LAK predicts that tetragonal TiBaO3 (+3% biaxial strain in the (100) plane) has a CBM effective mass of 0.79 m₀. In the lab, unstrained TiBaO3 (P4mm) shows an electron mass of 6.5 m_e.
r2SCAN meta-GGA predicts that ZnPbS2 (No. 156) has a CBM effective mass of 0.45 m₀.
DFT (PBEsol) predicts that B1 AgCl (at 4 GPa) has a CBM effective mass of 0.25 m₀. Experiment gives AgCl (Fm-3m) at ambient pressure an electron mass of 0.43 m_e (polaron mass, cyclotron resonance).
DFT (PBEsol) predicts that LaScO3 (P3m1) (at 8 GPa) has a CBM effective mass of 1.03 m₀.
DFT-LDA predicts that a two-dimensional (2D) nanosheet of CdI2 (+2% biaxial strain in its plane) has a CBM effective mass of 0.43 m₀.
PBE+D3(BJ) predicts that WSeTe (No. 186) has a CBM effective mass of 0.42 m₀.
r2SCAN meta-GGA gives Ga3Sc2Y3N8 (No. 8) a CBM effective mass of 0.63 m₀.
PBE+D3 gives rutile SnO2 (P42/mnm) a CBM effective mass of 0.17 m₀. When it is measured, the electron mass is 0.3 m_e (density-of-states).
DFT (PBE) predicts that ordered Ge0.5Si0.5O2 (No. 9) (-1.6% biaxial strain in the (001) plane) has a CBM effective mass of 0.55 m₀.
WC predicts that InYB2N4 (No. 10) has a CBM effective mass of 0.42 m₀.
DFT (PBEsol) predicts that ordered Mg0.5Cd0.5Cu2SiSe4 (No. 6) (+2% biaxial strain in the (001) plane, other dimensions held) has a CBM effective mass of 0.08 m₀.
DFT (PBE) gives GeSi2N4 (Pm) (+3% shear strain between [010] and [100]) a CBM effective mass of 0.41 m₀.
DFT (PBEsol) gives MnSiN2 (No. 33) a CBM effective mass of 3.45 m₀.
DFT (PBE) gives ZnSiN2 (P3m1) a CBM effective mass of 0.24 m₀.
r2SCAN+rVV10 gives TiSnTa2O8 (No. 121) (remark: doubtful) a CBM effective mass of 1.00 m₀.
DFT-LDA predicts that Rb6InAlO6 (Cm) has a CBM effective mass of 0.40 m₀.
DFT (PBE) gives AuBr (No. 141) (at 4 GPa) a CBM effective mass of 0.14 m₀.
r2SCAN meta-GGA gives Cs6S2ICl (P-6m2) a CBM effective mass of 0.40 m₀.
DFT (PBEsol) gives ordered Ge0.5Si2.5N4 (No. 6) (-1.5% biaxial strain in the (001) plane) (remark: doubtful) a CBM effective mass of 0.78 m₀.
DFT (PBEsol) gives GaYN2 (No. 166) a CBM effective mass of 0.40 m₀.
DFT (PBEsol) gives TiO2 (Pnma) a CBM effective mass of 0.88 m₀. In experiments on TiO2 (anatase, I41/amd), the electron mass is 1 m_e (approximate).
DFT (PBEsol) predicts that ordered In0.6Al0.4P (No. 119) (-1% biaxial strain in the (001) plane) has a CBM effective mass of 0.16 m₀.
BLYP predicts that Ge3N4 (No. 159) has a CBM effective mass of 0.25 m₀.
DFT (PBEsol) predicts that Sr3GeTe (No. 156) has a CBM effective mass of 0.23 m₀.
DFT (PBEsol) predicts that ordered Sn0.25Si0.75O2 (No. 5) (+1.5% uniaxial strain along [010]) has a CBM effective mass of 0.76 m₀.
DFT (PBEsol) gives Hf3ZrO8 (Cmmm) (at 5 GPa) (remark: doubtful) a CBM effective mass of 0.86 m₀.
DFT-LDA gives AlLuSc2O6 (No. 146) a CBM effective mass of 3.38 m₀.
DFT (PBE) predicts that ZrGe3O8 (No. 21) has a CBM effective mass of 0.38 m₀.
DFT (PBEsol) gives ScGa2AlN4 (P-42m) a CBM effective mass of 0.27 m₀.
LAK gives Li2GeTeO6 (R3) (+2% biaxial strain in the (0001) plane, other dimensions held) a CBM effective mass of 0.53 m₀.
rVV10 gives Ge2As2Te5 (No. 164) (+2.4% biaxial strain in the (0001) plane, other dimensions held) (remark: doubtful: the gap is so narrow that the bands may be inverted) a CBM effective mass of 0.07 m₀.
GLLB-SC predicts that Al2InN3 (No. 8) has a CBM effective mass of 0.24 m₀.